First-principles data

MgZrS3 in P1 was studied in mBJ, where its electron effective mass equals 0.78 m_e.
Within LDA, Pb2TiSnO6 in Fm-3m is found to have an electron effective mass of 0.28 m_e.